DFT results

| formula | symmetry | system | theory | remark | result |
|---|---|---|---|---|---|
| non-crystalline Si3N4 with 4.3 surface NH2 and 4.3 surface NH per square nanometer | - | reaction [C2H3O2]* + Mo(PhEt)2 → [C2H3O2]Mo(PhEt)* + PhEt (Mo(PhEt)2 = bis(ethylbenzene)molybdenum) at a full inhibitor layer of acetic acid (bound by AcOH + NH2* → C2H3O2* + NH3; 4.3 per nm²), less one molecule per cell,, 1.16 nm² slab cell, gas phase at 10 Pa | transition-state theory on r2SCAN+rVV10 | not checked against measurements; from a constrained structure, not a true saddle; its edge-sharing tetrahedra may be unusually reactive; one patch of a glass that a learned potential made; the constraint may raise the top; the slab has a lower form; with estimated vibrations | activation energy of the reaction from the adsorbed state, from the local Arrhenius slope at 250 °C 1.97 eV; log10 of the attempt frequency for reaction from the adsorbed state in s⁻¹ at 250 °C 11.6; log10 of the surface reaction rate constant relative to the adsorbed state, k in s⁻¹, T = 250 °C -7.4; log10 of the fraction of impinging molecules that react at 250 °C -16.6 |
| clean Ru(0001) surface | - | reaction MoO2Cl2 → MoOCl2* + O* at a full inhibitor layer of bis(dimethylamino)dimethylsilane (bound by SiMe2(NMe2)2 → SiC6H17N2* + ½ H2; 1.9 per nm²), 1.57 nm² surface unit cell | optB88-vdW//r2SCAN+rVV10 | not checked against measurements; the inhibitors move aside, over an unknown barrier | energy change of reaction from isolated reactants to adsorbed products -1.93 eV |
| (2×2)-O_fcc/Ir(111) at θ_O = 0.25 | - | surface Ir atom (bonded to 9 Ir, and to Cl of the adsorbate; 1.2 Å below the adsorbate-free surface's top heavy atom; one of 3 alike) beside reacted Si2Cl6 (split into Cl2Si (on Ir and O), Cl3OSi (with O from the slab, on Ir) and Cl (on Ir)), θ = 0.98 nm⁻² | r2SCAN on r2SCAN+rVV10 geometries | other products may be lower | initial-state Bader charge of Ir (no core hole) 0.08 e; q_Bader(Ir) with the core hole (hole charge included) -0.09 e; full span of initial-state Ir 4f7/2 XPS shifts within the set of like atoms (highest − lowest) 0.21 eV |
| Te–Lu pair (neutral atoms, isolated) | - | head-on impact, CM-frame energies, lowest electronic state obtained | scalar-relativistic r2SCAN | not checked against measurements | r_min at 1000 eV 0.737 Å; r_min at 3000 eV 0.543 Å |
| amorphous InGaZnO4 with 6.9 OH per nm² | - | reaction O-H* + O-W(NtBu)2(NMe2)* → (O)2W(NtBu)2* + HNMe2 (later ligand exchange; following O-H* + W(NtBu)2(NMe2)2 → O-W(NtBu)2(NMe2)* + HNMe2; the grafted W is bonded to one O and one OH of the surface), 1.16 nm² cell | rev-vdW-DF2//r2SCAN+rVV10 | not checked against measurements; one patch of a glass that a learned potential made | ΔE to the non-interacting products (reaction energy) 0.20 eV; ΔE_rxn (adsorbed products, before desorption) 0.53 eV |
| CO on the (110) surface of molybdenum precovered with 10.7 nitrogen atoms per nm² | - | 1.12 nm² surface supercell | rev-vdW-DF2 | this method missed its lab check on clean surfaces; the layer has a lower arrangement that the search missed | binding energy to the surface (negative if bound) -1.04 eV; adsorption energy relative to that on the clean surface (positive = destabilized) 0.94 eV |
| gas-phase dissociative ionization e⁻ + SiF3(Me-amd) → SiF3⁺ + Me-amd + 2 e⁻ | - | Me-amd: N,N'-dimethylacetamidinato | r2SCAN-D4//ωB97X-D3(BJ) | not checked against measurements | 0 K thermochemical limit for the reaction 13.65 eV |
| aqueous conversion of [Zr(C5H7O2)(OH)(H2O)4]²⁺ (pentagonal bipyramidal, singlet, ligand bound by 2 carbonyl O) to [Zr(C5H7O2)(OH)(H2O)5]²⁺ (dodecahedral, singlet, ligand bound by 2 carbonyl O) | - | balanced by liquid water; ligand, in any protonation state: acetylacetonate | ωB97M-V/SMD//B3LYP-D4 with no outer waters | not checked against measurements | ΔG⦵ at 25 °C 10.7 kJ/mol |
| aqueous [TiOCl2(OH)2(H2O)]²⁻ | - | octahedral, singlet | ωB97M-V/SMD//B3LYP-D4 with 12 explicit outer waters | a species often fell apart among outer waters | intrinsic atomic orbital charge summed over the explicit outer waters -0.36 e |
| Mo3Al | Pm-3n | randomly placed Mo atoms on Al sites, 6.2 per 100 lattice sites, or 25% of the Al sites | PBEsol | - | d_min(Al–Al) 4.22 Å; d_min(Al–Mo) 2.72 Å; d_min(Mo–Mo) 2.43 Å |
| the aqueous cleavage of the Si-N bond of Si(NH2)3-NHSiH3 (a cluster model of silicon nitride) by H2PO4⁻ | - | 3 further explicit waters, etchant at 1 mol/L, associative path | ωB97M-V/SMD//B3LYP-D4 | this method missed its lab check; probably overstates the barrier, as another protonated group would leave first; ωB97M-V's Si-N barriers are far below those from measured etch rates | ΔG‡(25 °C, largest rise from reactants or any earlier minimum, incl. off-path) 45.2 kJ/mol; common logarithm of the transition-state theory (TST) rate per bond per second in 1 molar etchant at 25 °C 4.9 |
| bond scission in SiH2Cl* yielding SiHCl* + H* on Si-terminated TiSi(210) (axes chosen so that b < c < a) | - | - | harmonic transition-state theory on r2SCAN+rVV10//rev-vdW-DF2 | the same calculation in rev-vdW-DF2 missed its lab check on barriers | log10(k_1/s⁻¹), forward step, T = 200 °C 10.4; log10(k_1/s⁻¹), forward step, T = 300 °C 10.9; log10(k_1/s⁻¹), forward step, T = 400 °C 11.3; log10 of the reverse rate constant in s⁻¹ at 300 °C, per site at unit coverages 11.5 |
| substitutional Y on the N site (Y_N) in freestanding monolayer h-BN | - | - | r2SCAN+rVV10 | the same atoms are lower as another defect; the conduction band edge is a weakly bound state; such values missed their lab check | (0/+1) defect level below the bottom of the conduction band 3.58 eV |
| pristine TiN(100) | - | reaction [C8H10N]* + Ru(EtCp)2 → EtCp* + [C8H10N]Ru(EtCp)* (Ru(EtCp)2 = bis(ethylcyclopentadienyl)ruthenium) at a full inhibitor layer of N,N-dimethylaniline (bound by PhNMe2 → C8H10N* + ½ H2; 2.2 per nm²), 1.78 nm² slab cell, gas phase at 10 Pa | transition-state theory on optB88-vdW//r2SCAN+rVV10 | not checked against measurements; from a constrained structure, not a true saddle; its electronic state is in doubt; with estimated vibrations | log10 of the surface reaction rate constant relative to the adsorbed state, k in s⁻¹, T = 250 °C -52.4 |
| gas-phase reaction ReF5 → ReF4 + F | - | - | ωB97M-V//PBE0-D3(BJ) | - | bond dissociation energy at 298 K (as an enthalpy) 382.4 kJ/mol; ΔG_r at 298 K and 1 bar 342 kJ/mol; ΔG_r at 500 K and 1 bar 315 kJ/mol; ΔG_r at 700 K and 1 bar 288 kJ/mol |
| otherwise clean Si(001)-2×1, strained by −3.0% in its plane | - | reaction SiH2Cl* → SiH2* + Cl* (decomposition of an adsorbed fragment; the group's Cl moves to a surface Si atom that is three or more bonds from its site, and its Si atom bonds to a surface Si atom that is two bonds from its site) at the two atoms of one dimer (Si-SiH2Cl and Si-Cl), 2.22 nm² cell | HSE06-D3(BJ)//r2SCAN+rVV10 | not checked against measurements; a state with two lone dangling bonds may have a lower, spin-polarized form | energy change of the reaction -0.52 eV |
| process TiFCl(g) + e⁻ → TiF(g) + Cl⁺(g) + 2e⁻ | - | - | PBE0-D3(BJ)//ωB97X-D3(BJ) | not checked against measurements | 0 K thermochemical limit for the reaction 17.86 eV |
| α-aluminum oxide | R-3c | H–Si complex (H_{i}–Si_{Al}), charge -1, spin 1/2, about C3 symmetry, nucleus: Al with 6 O at 1.84 to 1.98 Å, 3.2 Å from the atom with the most spin, mean of 3 alike | HSE06 | the isotropic part lacks core polarization | principal ²⁷Al hyperfine coupling of smallest magnitude 6.85 MHz; intermediate-magnitude principal value of the ²⁷Al hyperfine tensor 7.17 MHz; largest-magnitude principal component of A(²⁷Al) 9.52 MHz |
| gaseous GeI2 | - | name: diiodogermylene | binary-encounter-Bethe (BEB) theory on Hartree-Fock orbitals with an ωB97M-V threshold | not checked against measurements | total electron-impact ionization cross section at 10 eV 0.321 Å²; total electron-impact ionization cross section at 12 eV 1.89 Å²; total electron-impact ionization cross section at 15 eV 4.94 Å²; total electron-impact ionization cross section at 20 eV 8.65 Å²; total electron-impact ionization cross section at 30 eV 12.6 Å²; total electron-impact ionization cross section at 50 eV 14.4 Å² |
| dissociative electron attachment to gas-phase SiH(NH2)3 yielding H⁻ and Si(NH2)3 | - | - | CCSD(T)//ωB97X-D3(BJ) | not checked against measurements | 0 K thermochemical limit for the reaction 3.36 eV |
| amorphous InGaZnO_x (In/Ga/Zn molar ratio 1/2/1) | - | Ga atom (bonded to 5 O at 1.85 to 2.08 Å), undefected host, quenched structure no. 1 | HSE06 on r2SCAN geometries | such values missed their lab check; a learned potential made the glass | gallium-71 quadrupolar coupling C_Q -23.4 MHz |
| Ti–Xe pair (neutral atoms, isolated) | - | spin-polarized (unrestricted), lowest state found | scalar-relativistic r2SCAN | - | net number of unpaired electrons at 1.4 Å 4; net number of unpaired electrons at 1.5 Å 4; net number of unpaired electrons at 1.8 Å 4; net number of unpaired electrons at 2 Å 4; net number of unpaired electrons at 2.2 Å 4; net number of unpaired electrons at 2.4 Å 4 |
| hydrogenated amorphous silicon carbide (SiC:H) with 42% H (modelled as Si40C44H60) | - | reaction Si-Si + HF → Si-F + H-Si of one molecule with one Si-Si bond, at one 2.4 Å bond picked for a low transition state, with the attacked Si bonded to 3 C and 1 Si, and the leaving Si to 3 C and 1 Si at angles of 96°, 101° and 118° to the bond | PBE0-D3(BJ) on r2SCAN+rVV10 geometries | the same calculation in r2SCAN+rVV10 missed its lab check on reaction energies; the glass is a bond-switching model | overall reaction energy from the free gas molecule and guest-free glass to the product (negative if downhill) -0.89 eV |
| Be-substituted polar orthorhombic HfO2 with Be on 3.12% of cation sites and 1.56% of the O sites vacant to compensate it | - | (001) film, +2% biaxial strain, Hf31BeO63 SQS cell, single domain, axis 1 = long axis, axis 3 ∥ P (fluorite reference) | r2SCAN | not checked against measurements | d33,eff of a clamped film along the film normal -7.60 pm/V |